{"compound": "LiBC5", "space_group": "Amm2, No. 38", "system": "neutral nitrogen interstitial (N_i), periodic cell with 28 atoms", "method": "r2SCAN meta-GGA", "electronic density of states near the Fermi level (within about 0.4 eV) [states/eV per atom]": 0.100}